Computed values

formula	case	method	remark	quadrupole coupling C_Q of ⁷¹Ga [MHz]	field-gradient asymmetry η
non-crystalline Ga$_{2}$O$_{3}$	Ga atom (neighbours O at 1.82, 1.84 and 1.87 Å; H at 1.53 Å; nearest metal Ga at 3.05 Å; 1.53 Å from the defect) at an O vacancy holding one H (charge -1; as H on metal; the missing O was bonded to 3 Ga; nearest metals Ga at 1.9 Å, Ga at 1.9 Å, Ga at 2.0 Å, Ga at 2.6 Å and Ga at 3.2 Å)	LAK on r2SCAN geometries	such values missed their lab check; a learned potential made the glass; metals trap two of the electrons	-23.3	0.49